First-principles data

r2SCAN gives a neutral C vacancy (next to 3 Hf and 3 Ta) in Hf3Ta4NbC8 in P2/m (32-atom cell) an electronic DOS in a window of about ±0.4 eV centered on the Fermi energy of 0.295 states/eV per atom.
r2SCAN gives Au8Ag3In2 in No. 65 (remark: doubtful) an electronic DOS in a window of about ±0.4 eV centered on the Fermi energy of 0.306 states/eV per atom.
HSE12s gives Mg at the Ag position in BaLa3Ag4 in No. 123 (1/16 substitution) an electronic DOS in a window of about ±0.4 eV centered on the Fermi energy of 0.796 states/eV per atom.
PBEsol predicts that neutral B at an interstitial site in HfV2P in No. 63 (calculated in a cell of 24 atoms) has an electronic DOS in a window of about ±0.4 eV centered on the Fermi energy of 0.561 states/eV per atom.
OFR2 gives Zr at the Sr position in Sr2Pd6Ge3 in No. 157 (1/6 substitution) an electronic DOS in a window of about ±0.4 eV centered on the Fermi energy of 0.519 states/eV per atom.
BEEF-vdW predicts that ScAl2Te4 in No. 74 has an electronic DOS in a window of about ±0.4 eV centered on the Fermi energy of 0.403 states/eV per atom.
PBEsol gives AgSn4Sb5 in I4/mmm an electronic DOS in a window of about ±0.4 eV centered on the Fermi energy of 0.497 states/eV per atom.
HSE06 predicts that Mo at the Hf position (13-fold site) in Hf6CoGa2 in No. 189 (with 5.56% molybdenum) has an electronic DOS in a window of about ±0.4 eV centered on the Fermi energy of 0.688 states/eV per atom.
r2SCAN+D3(BJ) predicts that Te at the Se position (3-fold site) in ScSe5 in No. 63 (1/30 substitution) (remark: doubtful) has an electronic DOS in a window of about ±0.4 eV centered on the Fermi energy of 0.316 states/eV per atom.
LDA gives a neutral C-on-N antisite (site 3 of 3) in Hf6CN5 in No. 10 (calculated in a cell of 24 atoms) an electronic DOS in a window of about ±0.4 eV centered on the Fermi energy of 0.230 states/eV per atom.
HISS gives Y3RhPd2InSn2 in No. 8 an electronic DOS in a window of about ±0.4 eV centered on the Fermi energy of 0.380 states/eV per atom.
PBEsol predicts that Zr at the U position in UFeSi in No. 62 (with 25% zirconium) has an electronic DOS in a window of about ±0.4 eV centered on the Fermi energy of 1.380 states/eV per atom, a DOS spin polarization near EF of 12.53 %, a total spin magnetic moment of the cell of 1.271 Bohr magnetons and a maximum site-projected spin moment of 0.652 Bohr magnetons.